Calculated properties

Crystal; Space group; System; Theory; Result
NbTaY2O8; C2, monoclinic; N dopant on an O site (N(O)) (site 4 of 4), 1 in 16; HSE06@PBE; "computed largest E_g near the Fermi energy 2.613 eV; computed energy gap between occupied and unoccupied states 2.117 eV; total spin moment per cell 1 Bohr magnetons; highest spin moment of any atom 0.252 Bohr magnetons"
Sn2GeSSe5; -; 2D slab; HSE06; "computed largest E_g near the Fermi energy 1.327 eV; computed energy gap between occupied and unoccupied states 1.327 eV"
HfNb2O6; P4_2/mnm, tetragonal; -; r²SCAN; "computed largest E_g near the Fermi energy 1.836 eV; computed energy gap between occupied and unoccupied states 0.354 eV"
GaInSeTe; R3m, rhombohedral; Sb dopant on a Te site (Sb(Te)), 1 in 7; PBE+D3(BJ); "computed largest E_g near the Fermi energy 0.241 eV; computed energy gap between occupied and unoccupied states 0.000 eV"